{"compound": "orthorhombic KAuO₂", "space_group": "Cmcm", "system": "+1.5% (001) biaxial strain, out-of-plane dimension fixed", "method": "PET-OMAD-S (machine-learned potential)", "ΔE vs. the undeformed cell [meV per atom]": 1.811, "mean in-plane stress σ_∥ (positive = tensile) [GPa]": 0.964}
{"compound": "K4IBrCl2F4", "space_group": "Amm2", "system": "-3% biaxial strain in the (001) plane", "method": "HSE", "computed min. direct gap [eV]": 3.297}